Computed values

| Crystal | Case | Functional | Remark | Net Mo growth per cycle (100 °C) [atoms/nm²] | Net Mo growth per cycle (200 °C) [atoms/nm²] | Net Mo growth per cycle (300 °C) [atoms/nm²] | Net Mo growth per cycle (400 °C) [atoms/nm²] |
|---|---|---|---|---|---|---|---|
| CpMo(CO)3H/purge/CH3OH/purge recipe for thermal ALD of Mo on Mo(110) | doses: 10 Pa for 2 s then 100 Pa for 10 s, with 5 s purges | a mean-field microkinetic model on optB88-vdW//rev-vdW-DF2 (worse than guessing on published processes) | this model missed its lab check; the model has no sink for the precursor's carbon, so any that stays limits growth; no growth of Mo, with solid C favoured; that may be false, as this functional puts deposition too far uphill | 0.00 | 0.00 | 0.00 | 0.00 |